- fluorite AuAl2(110) with a flat, clean surface, primitive surface cell: DFT (r2SCAN) (remark: the bare face reconstructs in a wider cell) relaxation of the top interlayer spacing (negative if it contracts) -1.7 %
- Al-terminated C15 Al2Y(111) with a flat, clean surface, cut with its top layer 1.70 Å above the next (Y) layer, primitive surface cell: DFT (r2SCAN) relaxation of the top interlayer spacing (negative if it contracts) -15.6 %
- Al/Zr-terminated D023 Al3Zr(110) with a flat, clean surface, primitive surface cell: DFT (r2SCAN) relaxation of the top interlayer spacing (negative if it contracts) -3.9 %
- ideal flat Si-terminated RhSi(100) surface in the MnP-type phase, free of adsorbates, surface termination: first layer 1.01 Å above second layer ((Rh)), primitive in-plane cell: DFT (r2SCAN) relaxation of the top interlayer spacing (negative if it contracts) -13.8 %